Calculated properties

HSE06+D3 run on AlSbGa2Se4Te2 (space group #160), 1 + 1 superlattice finished: V/N = 26.7 Å³ per atom
r²SCAN run on Au4Ni (space group #139) (remark: doubtful: it includes the strain energy of another functional's geometry) finished: heat of formation = 0.05 eV/atom
r²SCAN run on Pt2CuIn (space group #139) finished: V/N = 15.5 Å³ per atom
HSE06 run on SnGeSe4 (space group #82), 1 + 1 superlattice finished: optical transition energy (median) = 5.547 eV
r²SCAN run on SrCaO2 (space group #164), 3 + 3 superlattice finished: Debye temperature from elastic constants = 528.4 K
HSE06 run on Pd4TeS (space group P-6m2), 1 + 1 superlattice finished: V/N = 17.6 Å³ per atom
PET-OMat-S (machine-learned potential) run on Mn2Co2Pt2AlGa (space group #115), 1 + 1 superlattice finished: V/N = 13.4 Å³ per atom
HSE06 run on Ta2NiRh (space group #25), 1 + 1 superlattice finished: V/N = 15.0 Å³ per atom